formula  symmetry  case  theory  remark  result  experiment
bcc gold (311)  -  film 3.4 angstroms in thickness  SevenNet-0 (machine-learned potential)  -  surface energy 0.9 J m⁻²  Au (fcc, Fm-3m): mean surface energy = 1.4 J/m²
Y2AuZn3Ga4  P-4m2, #115  neutral vacancy on the gallium sublattice (site 3 of 3), 30-atom simulation cell  DFT-PBEsol  -  density of states within about 0.4 eV of the Fermi energy 0.374 states/eV per atom  -
Rh5NiIn6 (001)  P2/m, #10  film 20.5 angstroms in thickness  DFT-r2SCAN  -  density of states within about 0.2 eV of the Fermi energy 0.422 states/eV per atom  -
Pd2Al  -  (001) slab, thickness ~15 Å, Pt replacing the outermost Pd atoms  DFT-PBEsol  -  mean nearest-neighbour distance 2.557 Å; z_max − z_min of the atomic positions 12.95 Å; nearest-neighbor distance between a substituted site and the rest of the film 2.532 Å  -
Sc2IrBiO8  Cmmm, #65  neutral bismuth-on-scandium antisite, vs. pure elements, 24 atoms/cell  DFT-HSE06  not the ground state; doubtful: it includes the strain energy of another functional's geometry  ΔEf 7.5 eV  -
Hf3NbC2Si2  P3m1, #156  -  DFT-r2SCAN  -  ΔHf -0.8 eV/atom  -
Cu2CdSiS4  Pmn21  Ge substituting for Cu, 1 in 8  DFT-r2SCAN  -  unit-cell parameter a 7.569 Å; b lattice parameter 6.589 Å; cell length c 6.314 Å; average distance from the dopant site to its 4 nearest neighbors 2.642 Å; relative change in volume per atom 2.979 %  -
Ni8Sb (001)  I4/mmm, #139  film 7.2 angstroms in thickness  DFT-r2SCAN  -  density of states within about 0.2 eV of the Fermi energy 1.098 states/eV per atom; spin polarisation in the vicinity of the Fermi level -58.89 %; largest on-site spin moment 0.667 μB  -